Calculated properties

Calculations on trigonal Sn₂NbS₃Se₃ (P3m1) (-4.5% biaxial strain in the (0001) plane) with r²SCAN+rVV10 yield a total DOS at the Fermi energy of 0.243 states/eV per atom.

With r2SCAN meta-GGA, we obtain for tetragonal TaGeSi (I4mm) a total DOS at the Fermi energy of 0.260 states/eV per atom and a mean Fermi velocity ⟨vF⟩ of 8.517 10⁵ m/s.

Calculations on cubic Cu₅Ca (F-43m) with DFT (PBE) (remark: doubtful: the k-mesh, or the interpolation on it, may be too coarse) yield a total DOS at the Fermi energy of 0.542 states/eV per atom.

Calculations on NiS (Fm-3m) (+0.5% biaxial strain in the (001) plane) with r2SCAN meta-GGA yield a total DOS at the Fermi energy of 0.625 states/eV per atom, a mean Fermi velocity ⟨vF⟩ of 7.118 10⁵ m/s, an E(ε) − E(0) of 0.514 meV/atom and a mean in-plane stress σ∥ (positive = tensile) of 1.543 GPa.